Computed values

Within r²SCAN, F segregated at the Σ5 (310)[001] symmetric tilt grain boundary in fcc Cu (1 solute atom per 0.81 nm²) (remark: only its sign was checked against measurements) is found to have a Rice-Wang change in cleavage work per impurity atom (negative when embrittling), impurity at its minimum-energy site on either cleaved surface of -1.67 eV and a W_sep(segregated) − W_sep(clean), solute at the lowest-energy site on either fracture surface of -0.33 J m⁻².

Within r²SCAN, O at the Σ3 (112)[1-10] symmetric tilt grain boundary in bcc Mo (one solute atom per 0.73 nm²) (remark: only its sign was checked against measurements) is found to have a Rice-Wang change in cleavage work per impurity atom (negative when embrittling), impurity at its minimum-energy site on either cleaved surface of -2.51 eV and a W_sep(segregated) − W_sep(clean), solute at the lowest-energy site on either fracture surface of -0.55 J m⁻².